Simulation summary

With HSE06@PBE, we obtain for SnPbK2O3 (C2, #5) (+1% biaxial strain in the (001) plane) (remark: doubtful: the step to a band edge, which was taken from another method's bands, may not hold here) a calculated smallest direct gap of 1.914 eV.